{"formula": "Sc3Pd12In", "sg": "No. 123", "xc": "PBEsol", "density of states within about 0.4 eV of the Fermi level [states/eV per atom]": 0.701, "shear modulus (Hill average) [GPa]": 63.48, "Young's modulus (Hill average) [GPa]": 169.3, "elastic constant C11 [GPa]": 218.2, "elastic constant C12 [GPa]": 144.2, "elastic constant C13 [GPa]": 145.8}
{"formula": "Sn2Ge2SeTe3", "sg": "No. 160", "case": "Li substitutional on Ge (Li_Ge) (next to 3 Se and 3 Te), 1/8 substitution", "xc": "r2SCAN", "substitution energy [eV]": -1.86}
{"formula": "Hf3ZrBi2As2 (11-20) surface", "sg": "No. 156", "case": "film thickness 7.8 Å", "xc": "HSE06", "density of states within about 0.2 eV of the Fermi level [states/eV per atom]": 0.509}
{"formula": "Ti16Cu2Ag9", "sg": "C2/m", "case": "far pair", "xc": "PBEsol", "density of states within about 0.4 eV of the Fermi level [states/eV per atom]": 0.888, "interaction energy of the pair (negative for attraction) [eV]": 0.062}